First-principles data

crystal  symmetry  system  theory  remark  result
TaRhNi  P6$_3$/mmc  -  DFT (LDA)  doubtful  DOS within ~0.2 eV of E$_F$ 0.417 states/eV per atom
cubic BaMoO$_3$  -  biaxially strained by +3.6% in the (001) plane, cell otherwise fixed  PBEsol+U  -  DOS within ~0.2 eV of E$_F$ 0.424 states/eV per atom; total energy per atom referenced to zero strain 39.83 meV/atom; average of the two in-plane principal stresses (tension taken as positive) 12.77 GPa